Computed values

Crystal	Symmetry	Method	Result
C17H14Cl2N2O2	P-1, #2	r2SCAN+rVV10	NN H–O separation 0.98 Å; NN H–N separation 1.03 Å; NN C–H separation 1.08 Å; NN C–O separation 1.27 Å; NN C–N separation 1.32 Å; NN C–C separation 1.37 Å
CsSrMoF6	Imma	r2SCAN+U	NN Mo–F separation 2.05 Å; NN Sr–F separation 2.37 Å; NN Cs–F separation 3.09 Å
NaCeVF6	P-31c, #163	r2SCAN+U	NN V–F separation 2.08 Å; NN Ce–F separation 2.33 Å; NN Na–F separation 2.33 Å
potassium metaphosphate	P21/c, #14	DFT (r2SCAN)	NN P–O separation 1.48 Å; NN K–O separation 2.60 Å
K4PH	C2/c	r2SCAN+rVV10	NN K–H separation 2.87 Å; NN K–P separation 3.20 Å
YFe2Ni	R-3m, #166	DFT (r2SCAN)	NN Fe–Ni separation 2.47 Å; NN Y–Ni separation 2.92 Å; NN Y–Fe separation 2.95 Å
Fe13Si2	P-1	DFT (r2SCAN)	NN Fe–Fe separation 2.44 Å; NN Fe–Si separation 2.44 Å
Ba4YBi3O12	Im-3m	DFT (r2SCAN)	NN Bi–O separation 2.13 Å; NN Y–O separation 2.21 Å; NN Ba–O separation 3.07 Å
Zr3Rh4Al8	Fm-3m, #225	DFT (r2SCAN)	NN Rh–Al separation 2.53 Å; NN Zr–Rh separation 2.58 Å
YMg4Cu2	Cmmm	DFT (r2SCAN)	NN Cu–Cu separation 2.35 Å; NN Mg–Cu separation 2.67 Å; NN Y–Cu separation 3.16 Å
ZnVP2O7	P-1	r2SCAN+U	NN P–O separation 1.49 Å; NN Zn–O separation 2.00 Å; NN V–O separation 2.03 Å
CuCrW2O8	C2/c, #15	r2SCAN+U	NN W–O separation 1.81 Å; NN Cr–O separation 1.97 Å; NN Cu–O separation 2.08 Å
Rb3NdAc2S6	C2/m	r2SCAN+rVV10	NN Nd–S separation 2.89 Å; NN Ac–S separation 3.00 Å; NN Rb–S separation 3.35 Å
La2TiPd3Sb4	P-4m2, #115	DFT (r2SCAN)	NN Pd–Sb separation 2.62 Å; NN Ti–Sb separation 2.76 Å; NN La–Pd separation 3.47 Å
Cs3MoS3	C2/m, #12	r2SCAN+rVV10	NN Mo–Mo separation 2.29 Å; NN Mo–S separation 2.31 Å; NN Cs–S separation 3.34 Å
NiCo3F8	P1, #1	r2SCAN+U	NN Co–F separation 1.90 Å; NN Ni–F separation 1.90 Å
Ho5Tc2O12	C2/m, #12	DFT (r2SCAN)	NN Tc–O separation 1.94 Å; NN Ho–O separation 2.19 Å
Ni2CuSi	Fm-3m	DFT (r2SCAN)	NN Ni–Cu separation 2.41 Å; NN Ni–Si separation 2.41 Å
KY2AuTe4	Cmcm, #63	r2SCAN+rVV10	NN Au–Te separation 2.73 Å; NN Y–Te separation 3.06 Å; NN K–Te separation 3.37 Å
Ca2PoI2	P-3m1, #164	r2SCAN+rVV10	NN Ca–I separation 3.14 Å; NN Ca–Po separation 3.24 Å
YNiCuIn	F-43m, #216	DFT (r2SCAN)	NN Ni–In separation 2.83 Å; NN Y–Cu separation 2.83 Å; NN Y–Ni separation 2.83 Å
NiPt5Zn2	Pbam, #55	DFT (r2SCAN)	NN Ni–Pt separation 2.62 Å; NN Pt–Zn separation 2.65 Å
PdPtCu14	Amm2, #38	DFT (r2SCAN)	NN Cu–Cu separation 2.50 Å; NN Pd–Cu separation 2.55 Å; NN Pt–Cu separation 2.55 Å
Ca2Ga3Sn	Cm, #8	DFT (r2SCAN)	NN Ga–Ga separation 2.63 Å; NN Ga–Sn separation 2.79 Å; NN Ca–Ga separation 3.09 Å; NN Ca–Sn separation 3.22 Å
YPd2Ga2	P4/nmm	DFT (r2SCAN)	NN Pd–Ga separation 2.43 Å; NN Y–Pd separation 3.21 Å
HfTaW14	Cmmm, #65	DFT (r2SCAN)	NN W–W separation 2.71 Å; NN Hf–W separation 2.76 Å; NN Ta–W separation 2.76 Å
Pt9CuIn2	P4/mmm, #123	DFT (r2SCAN)	NN Pt–Cu separation 2.72 Å; NN Pt–Pt separation 2.72 Å; NN Pt–In separation 2.81 Å
Cs2LiPdF6	C2/m	DFT (r2SCAN)	NN Pd–F separation 1.93 Å; NN Li–F separation 2.01 Å; NN Cs–F separation 3.11 Å
SrCuPaS4	P21/m, #11	DFT (r2SCAN)	NN Cu–S separation 2.23 Å; NN Pa–S separation 2.62 Å; NN Sr–S separation 2.85 Å
AgMn3Cl8	C2/m, #12	r2SCAN+U+rVV10	NN Ag–Cl separation 2.45 Å; NN Mn–Cl separation 2.49 Å
Bi2SbAs	R-3m, #166	r2SCAN+rVV10	NN Bi–As separation 3.01 Å; NN Bi–Sb separation 3.14 Å
C14H14MoO6	P-1	r2SCAN+rVV10	NN H–C separation 1.08 Å; NN C–O separation 1.16 Å; NN C–C separation 1.41 Å; NN Mo–C separation 1.93 Å